CaMg7Ag5 in Imm2
functional: r2SCAN meta-GGA
volume: 20.6 Å³ per atom